Simulation summary

compound & space group & system & theory & remark & result \\
\hline
Fe3AlO6 & R3 & +0.8% uniaxial strain along [0001] & PBE & - & directional harmonic mean hole mass ⟨1/m_h*⟩⁻¹ 1.329 mₑ; largest single-site spin moment (m_max) 3.772 μ_B; elastic strain energy 0.394 meV atom⁻¹; applied uniaxial stress (σ > 0 for tension) 1.841 GPa \\
Al₃O₆Y & R3 & - & LDA & doubtful & directional harmonic mean hole mass ⟨1/m_h*⟩⁻¹ 1.044 mₑ \\
Sn3N4 & P31c & - & optB88-vdW & doubtful & directional harmonic mean hole mass ⟨1/m_h*⟩⁻¹ 1.555 mₑ \\
cubic perovskite strontium titanium trioxide & - & on the lattice of BaTiO3 & PBE+U & doubtful & directional harmonic mean hole mass ⟨1/m_h*⟩⁻¹ 1.228 mₑ \\
HfSiO4 & Imm2 & on the lattice of GeSiO4 & PBEsol & doubtful & directional harmonic mean hole mass ⟨1/m_h*⟩⁻¹ 1.797 mₑ \\
B₅NP₄ & Cm & -2% uniaxial strain along [010] & GFN1-xTB (tight binding) & - & directional harmonic mean hole mass ⟨1/m_h*⟩⁻¹ 0.289 mₑ; elastic strain energy 4.705 meV atom⁻¹; applied uniaxial stress (σ > 0 for tension) -7.296 GPa \\
GeS2 & P6222 & - & r2SCAN & - & directional harmonic mean hole mass ⟨1/m_h*⟩⁻¹ 1.285 mₑ \\
PbS₄Sn & P3m1 & - & PBE+D3(BJ) & - & directional harmonic mean hole mass ⟨1/m_h*⟩⁻¹ 0.794 mₑ \\